Computed values

crystal & system & method & remark & mean partial charge from Bader analysis on the silicon attached to it before momentum transfer [e] \\
\hline
initially bare Si(100), with buckled dimers (p(2×2)), then modified (added HBr: 3.4 per nm²) & recoil ejection of Br from the surface, kick along the outward normal to the Br atom, which has 1 Br-Si bond to the surface and is outermost, 1.18 nm² cell at 0 K & DFT (r2SCAN) & Bader's method divides the host's own bonds unreliably & 0.52 \\